Formula & Space group & Theory & Remark & Bulk-to-shear modulus ratio & v$_{l}$ [km s⁻¹] & Shear sound velocity [km s⁻¹] & Average sound velocity [km s⁻¹] & θ$_{Debye}$ [K] & κ$_{L}$,min [W/mK] \\
\hline
C7H3Cl2NO4 & P-1 & r2SCAN+rVV10 & - & 2.16 & 3.57 & 1.91 & 2.13 & 275 & 0.77 \\
Ca2Ru12P7 & P-6 & r²SCAN & metallic, and in good metals electrons carry most of the heat & 2.27 & 6.46 & 3.41 & 3.81 & 468 & 1.3 \\
MgMnGaO$_{4}$ & No. 91 & r2SCAN+U & - & 2.03 & 7.79 & 4.25 & 4.74 & 647 & 1.9 \\
yttrium monosilicide & No. 63 & r²SCAN & metallic, and in good metals electrons carry most of the heat & 1.36 & 6.31 & 3.85 & 4.25 & 453 & 1.0 \\
Au$_{2}$SbP$_{2}$ & No. 12 & r²SCAN & metallic, and in good metals electrons carry most of the heat & 2.51 & 3.78 & 1.93 & 2.16 & 231 & 0.55 \\
beta-SDU & - & r²SCAN & - & 1.85 & 4.32 & 2.42 & 2.70 & 328 & 0.85 \\
Ba₃AlBi₃ & Cmce & r2SCAN+rVV10 & - & 1.94 & 2.90 & 1.60 & 1.78 & 155 & 0.29 \\
SrBiRuO6 & P-31c & r²SCAN & - & 2.26 & 4.89 & 2.58 & 2.89 & 349 & 0.92 \\
Sr$_{6}$PdZn$_{5}$ & No. 65 & r²SCAN & metallic, and in good metals electrons carry most of the heat & 1.83 & 3.38 & 1.90 & 2.11 & 206 & 0.43 \\
BaCaAl & No. 107 & r²SCAN & metallic, and in good metals electrons carry most of the heat & 1.48 & 3.55 & 2.11 & 2.34 & 207 & 0.38 \\
Zr9Mo4O3 & P63/mmc & r²SCAN & metallic, and in good metals electrons carry most of the heat & 2.29 & 5.88 & 3.09 & 3.45 & 398 & 1.0 \\
CaMg$_{2}$FeH$_{8}$ & No. 164 & r²SCAN & - & 1.16 & 7.28 & 4.61 & 5.07 & 733 & 2.2 \\
KCo$_{2}$In$_{9}$ & No. 191 & r²SCAN & metallic, and in good metals electrons carry most of the heat & 1.51 & 3.75 & 2.22 & 2.46 & 256 & 0.56 \\
BaPdPtGa$_{2}$ & No. 129 & r²SCAN & metallic, and in good metals electrons carry most of the heat & 4.76 & 3.47 & 1.41 & 1.59 & 172 & 0.46 \\
CaCo$_{3}$Rh$_{3}$As$_{4}$ & No. 187 & r²SCAN & metallic, and in good metals electrons carry most of the heat & 2.12 & 5.51 & 2.96 & 3.31 & 403 & 1.1 \\
MgPd5Ag2 & I4/mmm & r²SCAN & metallic, and in good metals electrons carry most of the heat & 3.11 & 4.43 & 2.10 & 2.37 & 282 & 0.77 \\
Ca$_{2}$Ni$_{4}$Ge$_{3}$Sb & No. 115 & r²SCAN & metallic, and in good metals electrons carry most of the heat & 2.60 & 4.92 & 2.48 & 2.78 & 322 & 0.83 \\
AgRhF$_{6}$ & No. 2 & r²SCAN & - & 2.11 & 3.09 & 1.67 & 1.86 & 233 & 0.63 \\
Y6As2Te3Se & C2/m & r2SCAN+rVV10 & metallic, and in good metals electrons carry most of the heat & 1.64 & 4.76 & 2.76 & 3.06 & 306 & 0.64 \\
RbBaAsS$_{4}$ & No. 11 & r2SCAN+rVV10 & - & 1.67 & 3.03 & 1.75 & 1.94 & 188 & 0.38 \\
SrRuN$_{3}$ & No. 10 & r²SCAN & metallic, and in good metals electrons carry most of the heat & 2.27 & 4.99 & 2.63 & 2.94 & 358 & 0.95 \\
La$_{2}$Ga$_{3}$Al$_{3}$ & No. 187 & r²SCAN & metallic, and in good metals electrons carry most of the heat & 1.51 & 4.88 & 2.89 & 3.20 & 341 & 0.76 \\
AgTeS2 & Pmn21 & r2SCAN+rVV10 & metallic, and in good metals electrons carry most of the heat & 2.26 & 3.20 & 1.69 & 1.89 & 195 & 0.44 \\
MgNi2O4 & I41/amd & r2SCAN+U & - & 2.61 & 7.21 & 3.63 & 4.07 & 563 & 1.7 \\